Simulation summary

At the hybrid DFT (HSE06) level, FeCo2S4 (I41/amd) shows a DOS within ~0.4 eV of EF of 0.575 states/eV per atom. At the DFT (r2SCAN) level, the (110) face of TaRu₃Ge₂ (tantalum ruthenium germanide) (#123) (slab thickness = 8.5 Å) shows an average nearest-neighbor distance ⟨dNN⟩ of 2.582 Å, a slab thickness d between the centres of the outermost atoms of 6.805 Å and a minimum interatomic distance of 2.497 Å. According to DFT (r2SCAN), AgIr2Cu21 (P2/m) has an average volume per atom of 12.0 Å³/atom. At the DFT (r2SCAN) level, the (110) face of Fr₃FeF₆ (francium iron fluoride) (#225) (slab thickness = 10.1 Å) shows a magnetization M of 0.50 μ_B/atom. According to HSE06+D3, ScInS3 (Cmc21) has a unit cell dimension a of 3.870 Å, a lattice parameter b of 19.38 Å, a lattice parameter c of 6.318 Å, a mass per unit volume of 3.587 g/cm3, an average nearest-neighbor distance ⟨dNN⟩ of 2.465 Å and an average interlayer spacing of 9.691 Å. According to DFT (r2SCAN), Ca6 P1 Sb5 (#157) has an average volume per atom of 31.2 Å³/atom. According to PET-MAD-S 1.6+D3(BJ) (machine-learned potential), an As-for-S substitution (site 1 of 3) in Mg1 S3 Te3 Zn5 (#156) (1-in-9 replacement) has a substitution energy of 1.78 eV. At the LAK level, a neutral Ta vacancy defect (site 1 of 2) in LuScTa₂O₈ (lutetium scandium tantalum oxide) (#3) (24-atom supercell, elemental reference states) (remark: doubtful: it includes the strain energy of another functional's geometry) shows a formation energy E_f of 17.24 eV. At the HSE12 level, Bi1 C3 Ti4 (#166) shows a calculated energy band gap of 0.00 eV. According to DFT-PBEsol, a neutral Nb vacancy defect in Hf₂NbAg intermetallic (#123) (periodic cell with 32 atoms) has a DOS within ~0.4 eV of EF of 1.018 states/eV per atom. At the DFT-PBEsol level, the (001) face of YFe₄Sn₆ intermetallic (#121) (slab thickness = 9.4 Å) shows a surface energy γ of 1.20 J/m². According to DFT-PBEsol, HfIrAl₂ intermetallic (#63) has a bulk modulus K of 156 GPa. At the DFT-PBEsol level, Ba₄Cu₂Au intermetallic (#12) shows a DOS within ~0.4 eV of EF of 0.784 states/eV per atom, a shear modulus (VRH average) of 9.50 GPa, a modulus of elasticity (Hill average) of 24.58 GPa, a highest Γ-point phonon frequency of the simulation cell of 135.3 cm-1, a VRH Poisson's ratio of 0.293 and an isotropic aggregate VP of 2.392 km/s. At the DFT-PBEsol level, the (100) face of RbIO₂F₂ (rubidium difluoroiodate) (#29) (slab thickness = 12.7 Å) shows a CBM depth below vacuum of 2.27 eV. According to r2SCAN+D3(BJ), Pd₃V₂S₈ (palladium vanadium sulfide) (#164) has a mh* (harmonic average over directions) of 1.105 m_0. At the hybrid DFT (HSE06) level, a neutral Ga vacancy defect (site 2 of 2) in In₃Ga₂AlP₆ (indium gallium aluminum phosphide) (#6) (periodic cell with 24 atoms) (remark: doubtful) shows a total spin moment ms of the cell of 0.999 μB.